{"formula": "Ru thermal ALD process RuCp2/(CH3)2NNH2 on Ru(0001)", "case": "doses: 10 Pa for 2 s then 100 Pa for 10 s, with 5 s purges", "xc": "a mean-field microkinetic model on RPBE//rev-vdW-DF2 (worse than guessing on published processes)", "remark": "this model missed its lab check; the model has no sink for the precursor's carbon, so any that stays limits growth; no growth of Ru, with solid C favoured; that may be false, as this functional puts deposition too far uphill", "net Ru loading per cycle at T = 100 °C [atoms/nm²]": 0.00, "net Ru loading per cycle at T = 200 °C [atoms/nm²]": 0.00}